{"compound": "germanium disulphide", "space_group": "Pnnm, orthorhombic", "system": "cell parameters taken from PbS2", "method": "HSE06", "calculated minimum direct band gap [eV]": 1.249}